Computed values

We ran r2SCAN meta-GGA on the (110) surface of IrCuAl2 (Cmme, #67) (8.6 Å film) and found that its DOS within ~0.2 eV of E_F is 0.354 states/eV per atom.